[r2SCAN meta-GGA] Ti3CaO7 (P21/m, no. 11): cell volume per atom = 11.8 A^3/atom
[r2SCAN+U] Fe5LaCa2Ba2O13 (Ima2, no. 46): cell volume per atom = 13.2 A^3/atom
[r2SCAN meta-GGA] Al2O3 (alumina) (R-3, no. 148), (11-23)-oriented surface: surface energy σ = 1.63 J/m^2 [observed: Al2O3 (phase not stated): mean surface energy 0.905 J/m² (face)]
[r2SCAN meta-GGA] Ta2Zr5RbN8 (R-3m, no. 166): magnetic moment = 0.00 μB/atom
[r2SCAN meta-GGA] Ni15Fe4Ge (Cm, no. 8), (001)-oriented surface: surface energy σ = 1.81 J/m^2
[r2SCAN meta-GGA] YGe3 (P63/mcm, no. 193): magnetic moment = 0.00 μB/atom
[HSE06 hybrid DFT] Al25Cu5TeS39 (P1, no. 1): calculated Eg^dir = 2.41 eV, calculated band-gap energy (incl. SOC) = 2.36 eV
[r2SCAN meta-GGA] OsW2N (P63/mmc, no. 194): calculated bandgap = 0.00 eV
[r2SCAN meta-GGA] CuIr2B (P63/mmc, no. 194): density ρ = 16.00 g/cm³, E_compound − E_competing phases = 38 meV atom⁻¹, crystal binding energy relative to isolated atoms = 6.19 eV/atom, DOS(EF) = 0.40 per eV per atom
[r2SCAN meta-GGA] Ce3La6N10 (Cm, no. 8): calculated bandgap = 0.88 eV
[DFT (PBEsol)] Ti3S (P4/nmm, no. 129): magnetic moment = 0.00 μB/atom
[HSE06 hybrid DFT] Y4N2Te3 (Pnna): calculated bandgap = 2.23 eV